According to ωB97M-V//ωB97X-D3(BJ), gaseous W(CO)4(NH3) (name: amminetetracarbonyltungsten) has a contribution of carbon 2p atomic orbitals to the molecular orbital holding the excess electron in the relaxed anion of 41 %, a contribution of tungsten 5d atomic orbitals to the molecular orbital holding the excess electron in the relaxed anion of 23 %, a contribution of oxygen 2p atomic orbitals to the molecular orbital holding the excess electron in the relaxed anion of 16 %, a contribution of tungsten 6s atomic orbitals to the molecular orbital holding the excess electron in the relaxed anion of 5 %, a portion of the geometry-optimised anion's extra-electron orbital falling outside the shells occupied in the free atoms of 11 % and an RMS radius of the excess-electron orbital in the relaxed anion of 2.2 Å. At the r2SCAN on r2SCAN+rVV10 geometries level, a Si atom (in C3H9Si; bonded to 3 C, and to O of the surface) of the adsorbed product of the step O-H* + SiMe3(NMe2) → O-SiMe3* + HNMe2 on hydroxylated α-Al2O3(1-102) substrate with 4.1 × 10¹⁴ terminal and 4.1 × 10¹⁴ bridging OH groups per cm² (coverage = 0.82/nm2) (remark: the product may have lower forms) shows a net Bader charge of the silicon atom in the ground state of 2.91 e, a Si Bader charge (core-hole state, incl. hole charge) of 2.33 e and an adsorbate Bader electron gain in the core-hole state (overstates charge transfer) of 0.23. At the transition-state theory on r2SCAN+rVV10 (no better than guessing on published processes) level, the initial uptake of SiHCl3 with no inhibitor on Si0.5Ge0.5(100)-(2×1), with one H on each dimer atom versus amorphous SiO2 with 4.1 OH per nm² (precursor at 10 Pa) (remark: this method missed its lab check on sticking probabilities; first steps on ideal surfaces, not a film's selectivity; one patch of a glass that a learned potential made; the limits are for a further step that takes 1 s or no time; the slab has a lower form; this approach missed its lab check on selectivity; uptake on H-terminated SiGe may be too high) shows a lower bound of the base-10 logarithm of the relative uptake rate on hydrogen-terminated SiGe versus SiO2 at 400 °C of -7.6, a lower bound of the base-10 logarithm of the relative uptake rate on hydrogen-terminated SiGe versus SiO2 at 500 °C of -6.3, a lower bound of the base-10 logarithm of the relative uptake rate on hydrogen-terminated SiGe versus SiO2 at 600 °C of -5.3, an upper bound on log₁₀[r_uptake(H-terminated SiGe)/r_uptake(SiO2)] at T = 400 °C of -5.4, an upper bound on log₁₀[r_uptake(H-terminated SiGe)/r_uptake(SiO2)] at T = 500 °C of -4.4 and an upper bound on log₁₀[r_uptake(H-terminated SiGe)/r_uptake(SiO2)] at T = 600 °C of -3.7. At the r2SCAN+rVV10 level, antipolar orthorhombic (Pbca) Hf0.5Zr0.5O2 with Dy on 12.5% of the cation sites and compensating vacancies on 3.12% of the O sites (stress-free, one quasi-random Hf14Zr14Dy4O62 cell) (remark: not checked against measurements) shows an energy above the polar orthorhombic phase (Pca2_1) of -2.0 meV per formula unit. At the r2SCAN + harmonic transition-state theory level, a near-interface Si dangling-bond defect backed by one Si and two O in SiO2 on Si(110) (1.4 Å into the amorphous SiO2 from interface 1, total charge 0, reaction: Si-H → H in one of that atom's back bonds) (remark: one path at one site in one model; the bonds that change differ from those named; a lower spin state wasn't relaxed; only H's modes are counted; no tunnelling; the same calculation in HSE06 missed its lab check) shows a factor by which the forward reaction is faster with hydrogen than with deuterium at 125 °C of 1.8, a factor by which the forward reaction is faster with hydrogen than with deuterium at 400 °C of 1.5, a hydrogen/deuterium rate ratio of the back reaction at 125 °C of 1.5 and a hydrogen/deuterium rate ratio of the back reaction at 400 °C of 1.4. At the ωB97M-V//ωB97X-D3(BJ) level, the gas-phase dissociation IrS3 → IrS2 + S (remark: not checked against measurements; spin-contaminated) shows a bond cleavage energy at 0 K of 3.62 eV. According to ωB97M-V//ωB97X-D3(BJ), the gas-phase dissociation TaCl2(OEt) → TaCl(OEt) + Cl (remark: not checked against measurements; spin-contaminated; a ground state's spin is unsure) has a bond cleavage energy at 0 K of 4.71 eV. At the ωB97M-V//ωB97X-D3(BJ) level, the gas-phase dissociative ionization e⁻ + Hf(NMe2)2(OEt) → Hf(NMe2)(OEt)⁺ + NMe2 + 2 e⁻ (remark: not checked against measurements) shows a reaction threshold energy from thermochemistry at 0 K of 9.60 eV. At the r2SCAN+rVV10 level, the band of the bend of OH bonded to two Hf (the 2nd highest in wavenumber of 3 such; one mode per cell) at the reacting site after the step O-H* + MoO2Cl2 → O-MoO2Cl* + HCl on hydroxylated (-111) surface of monoclinic HfO2 with 2.3 terminal OH/nm² and 2.3 bridging OH/nm² (cell area 1.3 nm²) (remark: not checked against measurements; the product may have lower forms) shows an out-of-plane IR intensity per cell of 6.3 km/mol. According to PBEsol on HSE06 geometries, the complex formed by a H interstitial defect and a F dopant on an O site in alpha-quartz silica (charge -1, spin 1/2, about C1 symmetry, nucleus: O with 2 Si at 1.61 to 1.65 Å, 1.65 Å from the atom with the most spin) (remark: this charge is never the stable one) has a ¹⁷O hyperfine coupling (A_xx + A_yy + A_zz)/3 of -14.9 MHz, a ¹⁷O dipolar hyperfine coupling T (A∥ = a_iso + 2T) of -2.41 MHz, a ¹⁷O quadrupole coupling constant of -5.57 MHz and a Voronoi spin population of the atom of 0.016 electrons. According to ωB97M-V/C-PCM//B3LYP-D4, the aqueous cleavage of the Si-N bond of Si(OH)3-N(CH3)2 (a cluster model of SiCN) by HF2⁻ (3 further explicit waters, etchant at 1 mol/L, associative path) (remark: this method missed its lab check) has a G_rel of the reactant complex (RC) at 25 °C, with the infinitely separated reactants set to zero of -2.4 kJ/mol, a Gibbs free energy change at 25 °C from the separated reactants to transition state 1 (Si-F bond-forming step) of 21.5 kJ/mol, a ΔG of the adduct intermediate with respect to the separate reactants at 25 °C of -32.6 kJ/mol, a Gibbs free energy ΔG at 25 °C of the second transition state, in which the Si–N bond breaks and H is transferred, referenced to infinitely separated reactants of -29.2 kJ/mol and a G_rel of the product complex (25 °C, reference: infinitely separated reactants) of -59.7 kJ/mol. At the DLPNO-CCSD(T)/CBS//B3LYP-D4 plus ωB97M-V/SMD solvation level, the aqueous cleavage of the Si-N bond of Si(NHSiH3)2(OH)-NHSiH3 (a cluster model of silicon nitride) by water (3 further explicit waters, in pure water, direct path with no adduct) (remark: this method missed its lab check; the change with temperature is unreliable; ωB97M-V's Si-N barriers are far below those from measured etch rates) shows a log10 of the per-bond transition state theory rate in s⁻¹ at 80 °C in pure H2O of -5.0 and a log10 of the per-bond transition state theory rate in s⁻¹ at 160 °C in pure H2O of -3.3. At the LAK on r2SCAN geometries level, a Ga atom (bonded to 5 O at 1.84 to 2.01 Å) in amorphous In-Ga-Zn oxide (In:Ga:Zn = 1:1:4) (defect-free, quenched sample 2) (remark: such values missed their lab check; a learned potential made the glass) shows a C_Q (e²qQ/h) of ⁷¹Ga of 18.4 MHz. According to r2SCAN+rVV10, one Zr atom on free-standing graphene with a Stone-Wales defect (where the adatom comes to rest) (remark: the atom heals the defect) has a Bader charge on the Zr atom of 0.84 e, a Hirshfeld moment on Zr of 2.46 μ_B, a net spin magnetization of 3.25 μ_B and a distance of closest approach between Zr and C atoms of 2.47 Å. According to r2SCAN+rVV10, wurtzite AlN with 8.33% In on the cation sublattice ((0001) film, equibiaxial strain +1%, one SQS realization, cell contents Al44In4N48) has an effective coordination number of Al of 4.0, a mean bond distance of Al to its bonded neighbours of 1.904 Å, an effective coordination number of In of 4.0, a mean bond distance of In to its bonded neighbours of 2.117 Å, an effective coordination number of N of 3.9 and a mean bond distance of N to its bonded neighbours of 1.912 Å. At the harmonic transition-state theory on RPBE//rev-vdW-DF2 level, NH2* + O* → NH* + OH* on Ni(111) shows a common logarithm of the rate constant of the forward reaction in s⁻¹ per site, at 200 °C and unit coverages of 2.9, a common logarithm of the rate constant of the forward reaction in s⁻¹ per site, at 300 °C and unit coverages of 4.7, a common logarithm of the rate constant of the forward reaction in s⁻¹ per site, at 400 °C and unit coverages of 5.9 and a log10 k_b (s⁻¹ per site, unit coverages) at 300 °C of 3.9.